Computed values

Within SevenNet-l3i5 (machine-learned potential), the Zr_Sr defect in CaSrGe (No. 157) (1 in 9) is found to have an energy of substitution of 1.09 eV.
The v_Cd^× defect (site 4 of 5) in ZnCd5S4Se2 (No. 8) (24-atom cell, from the pure elements) was studied in r2SCAN+D4 (remark: doubtful: it includes the strain energy of another functional's geometry), where its E_form equals 4.35 eV.
Within HSE, a two-dimensional (2D) nanosheet of ordered HfS1.75Se0.25 is found to have a calculated largest eigenvalue gap in the neighborhood of the Fermi level of 1.724 eV and a calculated HOMO-LUMO gap of 1.724 eV.
A film with its surfaces parallel to the (10-11) planes of Pt4Co (about 7 Å thick ({733} on the underlying cubic axes), with Ir for the outermost Pt) was studied in vdW-DF-cx, where its calculated Eg equals 0.00 eV.
Within HSE, the Sn_i^× defect in Sn2In4Au3 (No. 164) (36-atom cell, from the pure elements) (remark: doubtful: it includes the strain energy of another functional's geometry) is found to have an E_form of 2.02 eV.
Within PBEsol+D3(BJ), the O_i^× defect in SnCu6O8 (No. 225) (30-atom cell) is found to have an average DOS within approximately ±0.4 eV of the Fermi level of 0.548 states/eV per atom.
The Cd_Al defect in Sn3AlIr4La2 (No. 115) (1 in 4) was studied in HSE, where its energy of substitution equals 1.29 eV.
Within HSE, the v_Zn^× defect (next to 1 Co, 2 Mg and 9 Zn) in Zn11CoMg (No. 2) (26-atom cell) is found to have an average DOS within approximately ±0.4 eV of the Fermi level of 0.252 states/eV per atom.
the (110) Pd2B surface (No. 58) (10.4 Å film) was studied in GGA-PBEsol, where its workfunction equals 4.51 eV.
Zr substituting for Hf in Hf2FeIr2CuGa2 (P-4m2) (25% Zr) was studied in TM, where its average DOS within approximately ±0.4 eV of the Fermi level equals 0.443 states/eV per atom and its spin polarization around the Fermi energy equals 30.73 %.
Within DFT-LDA, the (100) Ga3PAs2 surface (No. 5) (5.9 Å film) is found to have an ionization potential of 5.33 eV.
Within HSE12, the (11-20) Zn2CdSTe2 surface (No. 156) (4.2 Å film) (remark: doubtful: it includes the strain energy of another functional's geometry) is found to have a surface energy σ of 0.24 J/m2.
Within SCAN+rVV10, the (110) BaCaCdAsBi surface (No. 36) (8.9 Å film) (remark: doubtful: it includes the strain energy of another functional's geometry) is found to have a surface energy σ of 0.82 J/m2.
Within GGA-PBEsol, the v_P^× defect in Pd4YP2 (No. 136) (28-atom cell) is found to have an average DOS within approximately ±0.4 eV of the Fermi level of 0.561 states/eV per atom.
Al2Cu3Ti (No. 194) was studied in HSE (remark: doubtful: it includes the strain energy of another functional's geometry), where its formation enthalpy equals -0.24 eV atom⁻¹.
Rh4ZrLa2Sb3 (No. 115) was studied in r²SCAN, where its average DOS within approximately ±0.4 eV of the Fermi level equals 0.693 states/eV per atom.
Within SG4, the Se_S defect in LiSbS (No. 11) (1 in 8) is found to have an energy of substitution of 0.23 eV.
Within r2SCAN+SOC, the Ti_Zr defect in Zr2MgAs2 (No. 127) (1 in 12) is found to have an average DOS within approximately ±0.4 eV of the Fermi level of 0.466 states/eV per atom.
CaYIr4 (F-43m) was studied in vdW-DF3-opt2, where its average DOS within approximately ±0.4 eV of the Fermi level equals 0.791 states/eV per atom.
the (11-20) ordered In0.5Ga0.5F3 surface (No. 148) (10.3 Å film) was studied in DFT-LDA, where its ionization potential equals 10.05 eV.
the (10-10) Al3IrRu2Sc3 surface (No. 189) (17.6 Å film) was studied in r²SCAN, where its ⟨dNN⟩ equals 2.591 Å, its vertical distance between the film's topmost and bottommost nuclei equals 16.16 Å and its shortest interatomic contact equals 2.475 Å.
Within GGA-PBEsol, a neutral H interstitial in ScWF6 (Fm-3m) (32-atom cell, from the pure elements) is found to have an E_form of 2.03 eV.
Within r2SCAN+D3(BJ), the P_Se defect in beryllium selenide (BeSe) (No. 129) (1 in 16) is found to have a cell length a of 3.614 Å, a c lattice constant of 5.479 Å, an average distance from the dopant site to its 4 nearest neighbors of 2.135 Å and an atomic volume change ΔΩ/Ω0 of -2.905 %.
Within HISS, Cu4AgNi (No. 164) is found to have an average DOS within approximately ±0.2 eV of the Fermi level of 0.209 states/eV per atom, a spin polarization around the Fermi energy of 1.58 % and a maximum local spin moment of 1.151 μ_B.